Simulation summary

## zinc aluminum tin oxide ZnAl2SnO6 (P-3m1)
PBE+D3(BJ) results
remark: without LO-TO splitting
highest-frequency Γ mode without LO–TO splitting: 851 cm-1